Calculated properties

| Crystal | Symmetry | Functional | Result |
|---|---|---|---|
| FrK2CoO2 | I4/mmm | DFT (r2SCAN) | electron effective mass in the ab plane 0.40 m_e; c-axis electron effective mass 38 m_e |
| Sr3Cu4Sn4 | Immm | DFT (r2SCAN) | ε1 at 633 nm -0.90; dielectric loss factor ε″ at 633 nm wavelength 11 |